{"formula": "Al2GeLaPd", "sg": "I4mm", "xc": "DFT-r2SCAN", "formation energy [eV/atom]": -0.9}
{"formula": "Al3Au4Sc", "sg": "R-3m", "xc": "DFT-r2SCAN", "formation energy [eV/atom]": -0.5}
{"formula": "Ba2CaF8", "sg": "C2/m", "xc": "DFT-r2SCAN", "formation energy [eV/atom]": -3.4}
{"formula": "Ti2FeRh", "sg": "P4/mmm", "xc": "DFT-r2SCAN", "formation energy [eV/atom]": -0.5}
{"formula": "F11LaPb2", "sg": "Ibam", "xc": "DFT-r2SCAN", "formation energy [eV/atom]": -2.7}
{"formula": "Y2HfIr2In3", "sg": "Amm2", "xc": "DFT-r2SCAN", "formation energy [eV/atom]": -0.7}
{"formula": "Cs2F12NpZn3", "sg": "R-3m", "xc": "r²SCAN+U", "formation energy [eV/atom]": -3.1}
{"formula": "Ba2O6PaTl", "sg": "C2/m", "xc": "DFT-r2SCAN", "formation energy [eV/atom]": -2.9}
{"formula": "Ir6MgRu", "sg": "P4/mmm", "xc": "DFT-r2SCAN", "formation energy [eV/atom]": -0.1}
{"formula": "Ge4Hf2Zn", "sg": "Cmcm", "xc": "DFT-r2SCAN", "formation energy [eV/atom]": -0.4}
{"formula": "Sr3BiO6", "sg": "R-3", "xc": "DFT-r2SCAN", "formation energy [eV/atom]": -2.2}
{"formula": "Ba2Ir2InSn3", "sg": "Cm", "xc": "DFT-r2SCAN", "formation energy [eV/atom]": -0.6}
{"formula": "TlGaZrBr6", "sg": "P-31c", "xc": "r²SCAN+rVV10", "formation energy [eV/atom]": -1.2}
{"formula": "Al3SnSr2", "sg": "R-3m", "xc": "DFT-r2SCAN", "formation energy [eV/atom]": -0.4}
{"formula": "CrF6FrZn", "sg": "Imma", "xc": "r²SCAN+U", "formation energy [eV/atom]": -3.0}
{"formula": "AgGa5Al6", "sg": "C2/m", "xc": "DFT-r2SCAN", "formation energy [eV/atom]": 0.1}
{"formula": "Cs2F6KZn", "sg": "Fm-3m", "xc": "DFT-r2SCAN", "formation energy [eV/atom]": -2.6}
{"formula": "Cs2F6GdRb", "sg": "P2_1/c", "xc": "DFT-r2SCAN", "formation energy [eV/atom]": -3.5}
{"formula": "As7Ni12Y2", "sg": "P-6", "xc": "DFT-r2SCAN", "formation energy [eV/atom]": -0.6}
{"formula": "CrKO4Rb", "sg": "P2_1/m", "xc": "DFT-r2SCAN", "formation energy [eV/atom]": -2.1}
{"formula": "Ba5Ag2Zn", "sg": "I4/mcm", "xc": "DFT-r2SCAN", "formation energy [eV/atom]": -0.2}
{"formula": "Ba3Bi2O9Ru", "sg": "P-1", "xc": "DFT-r2SCAN", "formation energy [eV/atom]": -2.0}
{"formula": "La2Sn3Zn2", "sg": "Cmcm", "xc": "DFT-r2SCAN", "formation energy [eV/atom]": -0.6}
{"formula": "As2CoNiS2", "sg": "P2_1", "xc": "DFT-r2SCAN", "formation energy [eV/atom]": -0.4}
{"formula": "Zn3GaAl12", "sg": "P4/mmm", "xc": "DFT-r2SCAN", "formation energy [eV/atom]": 0.0}
{"formula": "AgCu6La4S10", "sg": "P-1", "xc": "DFT-r2SCAN", "formation energy [eV/atom]": -1.3}
{"formula": "LiHgNpO5", "sg": "C2/c", "xc": "DFT-r2SCAN", "formation energy [eV/atom]": -2.0}
{"formula": "NbSiTi2", "sg": "Cmcm", "xc": "DFT-r2SCAN", "formation energy [eV/atom]": -0.5}
{"formula": "CoF6NiZn", "sg": "P-31c", "xc": "r²SCAN+U", "formation energy [eV/atom]": -2.4}
{"formula": "CdCr4Se8", "sg": "F-43m", "xc": "DFT-r2SCAN", "formation energy [eV/atom]": -0.7}
{"formula": "Ca4Fe3MnO30Si10", "sg": "P1", "xc": "r²SCAN+U", "formation energy [eV/atom]": -2.9}
{"formula": "AsInO6Zn2", "sg": "C2/c", "xc": "DFT-r2SCAN", "formation energy [eV/atom]": -1.6}